Within r2SCAN, the (100) C3 N1 Ta1 Ti3 surface in Pm-3m, cubic is found to have a surface energy per unit area of 1.68 J/m².